MACE-MPA-0 (machine-learned potential) gives tetragonal lutetium digermanate a lowest optical phonon frequency at Γ (imaginary shown as negative) of 57.77 cm⁻¹.
DFT (LDA) gives NpAu2Ge2 [I4/mmm] (remark: not the ground state) a lowest optical phonon frequency at Γ (imaginary shown as negative) of 30.50 cm⁻¹.
PET-OMat-S (machine-learned potential) gives V4Co5P5 [I-4] a lowest optical phonon frequency at Γ (imaginary shown as negative) of 154.2 cm⁻¹.
DFT-r2SCAN predicts that SnNi3S4 [P-43m] has a lowest optical phonon frequency at Γ (imaginary shown as negative) of 95.46 cm⁻¹.